DFT results

- freestanding (011)-oriented ZrO₂ thin film 12 cation layers thick, cut from the ferroelectric orthorhombic Pca2_1 phase, polar axis [001], positive face: F⁻ added, negative face: O → F, 1 each per 38 Å²: r2SCAN on r2SCAN+rVV10 geometries (remark: not checked against measurements) surface energy (mean of both faces, relative to the crystal and free HF and H2O at 0 K) 0.90 J/m2, energy relative to the bulk monoclinic (P21/c) phase and free HF and H2O at 0 K 226.5 meV per cation, energy of the crystal that it was cut from relative to the bulk monoclinic (P21/c) phase 50.0 meV per cation, vacuum level at the polarization's positive face minus that at its negative face 2.09 eV
- unsupported 5-cation-layer Hf₀.₅Zr₀.₅O₂ (001) slab cleaved from the centrosymmetric orthorhombic Pbcn phase, clean slab, Hf and Zr on alternating planes, indexed to a 5.0 × 5.7 × 5.2 Å bulk cell: LDA on r2SCAN+rVV10 geometries (remark: not checked against measurements) surface energy (mean of both faces) 1.81 J/m2, energy relative to the bulk monoclinic (P21/c) phase 832.8 meV per cation, energy of the crystal that it was cut from relative to the bulk monoclinic (P21/c) phase 194.3 meV per cation, magnitude of the difference between its faces' vacuum levels 0.00 eV
- free-standing (111) slab of monoclinic (P21/c) HfO₂ with 5 cation layers, ε_∥ = +3% (biaxial), no surface passivation: r2SCAN on r2SCAN+rVV10 geometries (remark: not checked against measurements) surface energy (mean of both faces, relative to the equally strained crystal) 1.59 J/m2, energy relative to the bulk monoclinic (P21/c) phase without strain 562.5 meV per cation, energy of the equally strained crystal that it was cut from relative to the bulk monoclinic (P21/c) phase without strain 50.8 meV per cation, magnitude of the difference between its faces' vacuum levels 0.00 eV